Computed values

Within r²SCAN, the recoil ejection of C from the surface of Si–H-terminated 4H-SiC(0001) (one H on each outermost Si) (C bonded to 4 Si atoms of the slab and 2.10 Å lower than the highest atom, initial velocity along the outward normal, 0.98 nm² supercell, T = 0 K) (remark: Bader's method divides the host's own bonds unreliably) is found to have a net Bader charge of the kicked carbon atom prior to recoil of -2.73 e and a mean Bader charge on the bonded Si neighbors before the kick of 2.70 e.